Calculated properties

compound; space group; case; theory; result
TaSbO5; I4mm; -; optB88-vdW; electron effective mass m* 0.85 m_e
Pt2HgSe3; P-3m1; -; r2SCAN; DOS within ~0.4 eV of E_F 0.170 states/eV per atom
InNaO; P4/mmm; -; LDA; "DOS within ~0.2 eV of E_F 0.215 states/eV per atom; average band velocity magnitude at E_F 6.181 10⁵ m/s; isotropic shear modulus μ (Hill approximation) 42.60 GPa; Hill-averaged Young's modulus 104.0 GPa; second-order elastic constant C11 87.93 GPa; second-order elastic constant C12 34.79 GPa"
NbW6; C2/m; -; GFN1-xTB (tight binding); minimum optical phonon frequency ω_min at the Γ point (imaginary modes negative) 86.30 1/cm
WMoO6; Pmm2; +1% biaxial strain in the (010) plane; PET-OMat-S (machine-learned potential); "strain-induced change in total energy 3.281 meV per atom; mean in-plane stress σ_∥ (positive = tensile) 3.551 GPa"
LaYNi8B2; P6/mmm; -; PBE; largest atomic spin magnetic moment 0.000 μ_B
Ge3Si3N8; Imm2; -2% biaxial strain in the (001) plane; PBE; electron effective mass m* 0.37 m_e
CdGa2SnSb4; Cm; -; PET-OMAD-S (machine-learned potential); formation enthalpy -0.04 eV per atom
MnZnPI; Cm; +0.75% biaxial strain in the (010) plane; PBE; volume 26.8 Å3/atom
VSnS4; P-3m1; +2% uniaxial strain along [1-100]; PBE+D3(BJ); "lattice parameter a 3.522 Å; length of lattice vector c 11.18 Å; ρ 4.171 g/cm³; ⟨d_NN⟩ 2.470 Å; shortest S nearest-neighbour distance 2.406 Å; first-shell S bond distance (max.) 2.550 Å"
ZrSe2; P-3m1; -; PBE+D3(BJ); bulk modulus 36 GPa
GeBi2Te4; -; sheet, -0.8% uniaxial strain in its plane, at right angles to a shortest lattice vector; HSE06@PBE; CBM depth below vacuum 4.02 eV